When the tetragonal As1 Gd1 O1 Zn1(100) surface (P4/nmm) (t_film = 5.9 Å) is calculated with PBEsol+SOC, the maximum local spin moment is 6.723 μ_B and the maximum absolute local orbital moment is 0.041 μ_B.
When BaYbLuNiO5 (Imm2) is calculated with HSE (remark: 4f moments left out), the maximum local spin moment is 1.702 μ_B and the mixing enthalpy with respect to Immm BaYb2NiO5 and Immm BaLu2NiO5 is 0.111 meV/atom.
We ran GGA-PBEsol on the orthorhombic Ge2 Ni1 Ru1 Ti2(100) surface (Pmn2_1) (t_film = 3.8 Å) and found that its near-Fermi-level density of states (DOS, window half-width ≈ 0.2 eV) is 0.772 states/eV per atom.
We ran HSE on the (10-10) surface of Sn2GeSi (P-3m1) (11.0 Å film, hydrogen-capped) (remark: doubtful: it includes the strain energy of another functional's geometry) and found that its surface energy referenced to the bulk and molecular H2 is 0.040 J m-2.
We ran BEEF-vdW on hexagonal Br3 Co1 Fr1 (P6_3/mmc) and found that its maximum local spin moment is 2.440 μ_B.
When monoclinic Ca1 Fe4 La3 O12 (Pm) is calculated with r²SCAN, the unit-cell parameter a is 5.500 Å, the b is 7.786 Å and the c-axis lattice parameter is 5.517 Å.
When orthorhombic Al1 Au3 Ga2 (Pmmn) is calculated with HSE, the near-Fermi-level density of states (DOS, window half-width ≈ 0.4 eV) is 0.253 states/eV per atom.
When a neutral S vacancy (site 3 of 8) in trigonal Nb2 S8 Sn1 Zr1 (P3m1) (simulation box of 48 atoms) is calculated with r2SCAN+D3(BJ)-ATM, the near-Fermi-level density of states (DOS, window half-width ≈ 0.4 eV) is 0.433 states/eV per atom.
We ran r²SCAN on Cs replacing Ba (7-fold site) in orthorhombic Ba3 O6 V1 (Cmc2_1) (16.7% Cs doping) and found that its unit-cell parameter a is 10.89 Å, its b is 13.96 Å, its c-axis lattice parameter is 5.397 Å, its average distance from the dopant site to its 7 nearest neighbors is 3.220 Å and its change in cell volume per atom is 3.838 %.
We ran GW (G0W0 from r2SCAN) on Fe replacing W in monoclinic O4 Sr1 W1 (C2/c) (on 1 of 4 sublattice sites) and found that its calculated widest gap in the density of states around EF is 4.059 eV and its calculated highest occupied to lowest unoccupied eigenvalue gap is 4.059 eV.
We ran r²SCAN on hexagonal C2 Ge1 Si1 Ta4 (P-6m2) and found that its unit-cell parameter a is 3.237 Å and its c-axis lattice parameter is 12.29 Å.
When orthorhombic Ag12 Au1 Cu1 (Cmmm) is calculated with BEEF-vdW (remark: doubtful: it includes the strain energy of another functional's geometry), the mixing enthalpy with respect to I4/mmm Ag6Cu and I4/mmm Ag6Au is -0.312 meV/atom.
We ran HLE16 on Cr substituting for Ga in zinc-blende GaP (F-43m) (1 in 27) and found that its net spin magnetic moment per cell is 3 μ_B and its maximum local spin moment is 3.711 μ_B.
When a neutral native Ga interstitial in hexagonal Ga2 Ni1 Zr6 (P-62m) (simulation box of 27 atoms) is calculated with TM, the near-Fermi-level density of states (DOS, window half-width ≈ 0.4 eV) is 0.961 states/eV per atom.
When Mg replacing Nb in lithium niobite (LiNbO2) (on 1 of 8 sublattice sites) is calculated with PET-OMat-S (machine-learned potential), the energy of substitution is 1.00 eV.
We ran r2SCAN+SOC on Al replacing B in cubic B6 Y1 (Pm-3m) (on 1 of 24 sublattice sites) (remark: doubtful: it includes the strain energy of another functional's geometry) and found that its energy of substitution is 3.69 eV.
When the tetragonal Al1 Ba1 Sn1 Zn2(100) surface (I4mm) (t_film = 4.6 Å) is calculated with GGA-PBEsol, the work function Φ is 3.54 eV.
When monoclinic Hf1 K2 Li2 Se4 (C2/m) is calculated with N12-SX, the calculated band-gap energy is 1.96 eV.
We ran HSE03 on a freestanding sheet of monoclinic I2 Sn1 (C2/m) (2 layers thick) and found that its calculated band-gap energy is 2.42 eV. Experiment gives bulk I2 Sn1 (C2/m) a band gap of 2.4 eV.
We ran r2SCAN+SOC on Cd substituting for In in TiAl3-type Pd3In (I4/mmm) (1 in 8) (remark: doubtful: it includes the strain energy of another functional's geometry) and found that its energy of substitution is 0.75 eV.
We ran MS0 on the tetragonal Ag2 Ca3(101) surface (P4/mbm) (t_film = 11.4 Å) (remark: doubtful: it includes the strain energy of another functional's geometry) and found that its surface energy is 0.73 J m-2.
We ran PET-OMAD-S (machine-learned potential) on orthorhombic ordered CdSe0.25S0.75 (Amm2) and found that its bulk elastic modulus is 58 GPa.
When tetragonal Al1 Pt6 Zr1 (P4/mmm) is calculated with optPBE-vdW, the near-Fermi-level density of states (DOS, window half-width ≈ 0.4 eV) is 0.449 states/eV per atom.
When a neutral O vacancy (site 8 of 8) in rhombohedral Cd1 Mg2 O8 Zn5 (R3m) (simulation box of 48 atoms) is calculated with DSH, the calculated widest gap in the density of states around EF is 2.859 eV and the calculated highest occupied to lowest unoccupied eigenvalue gap is 2.859 eV.